Simulation summary

With r²SCAN with HSE06 band edges, we obtain for the Ge$_{\mathrm{B}}$ defect in YBS$_{3}$O$_{12}$ (space group C2/c) (at the defect's most favorable μ limit) a formation energy with Fermi level at valence band top (charge +1) of -1.49 eV, a formation energy with Fermi level at valence band top (charge 0) of 2.23 eV and a formation energy with Fermi level at valence band top (charge -1) of 5.54 eV.